Task: estimate the PBEsol on r²SCAN geometries result for migration of the Be interstitial in hexagonal hafnium diboride (P6/mmm) (remark: not checked against measurements; may not be converged with the cell's size).
Answer: solution energy at the highest saddle point, relative to bulk Be 7.70 eV